DFT results

1. ZnGa2SiN4 (space group #31): r2SCAN m_h* along the heaviest direction 1.95 m0, splitting between the top two valence bands at the VBM 0.42 eV, minimum energy separation to the next conduction band for states near the CBM 2.23 eV, minimum energy spacing between the highest and second-highest valence bands near the band edge 0.01 eV, energy separation between the CBM and the opposite-spin conduction band edge 0.00 eV, energy separation between the VBM and the opposite-spin valence band edge 0.00 eV
2. Ga2ICl7 (space group C2): r2SCAN+D4 E_f -1.11 eV per atom
3. CuInGe2P4 (space group #82): r2SCAN conduction-band effective mass 0.25 m0
4. WB2O6 (space group #8): PBEsol net magnetization 0.00 μB/atom
5. Sc2Hf2O7 (space group #38): r2SCAN net magnetization 0.00 μB/atom
6. YSnGe (space group Cmcm): PBEsol square-wire resistivity ρ (w = 8 nm, T = 300 K) 22.5 μΩ-cm
7. NaOH·H2O (space group #9): r2SCAN bulk modulus B 24 GPa
8. Tl2Mn2ThSe5 (space group C2/m): r2SCAN density 6.52 g cm⁻³, energy above the convex hull of competing phases 30 meV atom⁻¹